| Formula | Symmetry | Case | Functional | Remark | Electronic density of states near the Fermi level (within about 0.2 eV) [states/eV per atom] |
|---|---|---|---|---|---|
| Sr2Cu6Sn | C2/m | - | SOGGA11 | - | 0.427 |
| tetragonal Y<sub>2</sub>NiAl<sub>4</sub>Ge<sub>2</sub> | I4/mmm, #139 | (110)-plane biaxial strain: -1.2% | PBEsol | doubtful | 0.344 |